DFT results

crystal; symmetry; case; method; result
Ga6ZnMg; P4/mmm; -; HISS; N(E) within ~0.4 eV of E_F 0.310 states/eV per atom
Zn4HgS3Se2; Imm2; (1 0 0) slab, 5.9 Å thick layer; HSE06; electron affinity χ 3.70 eV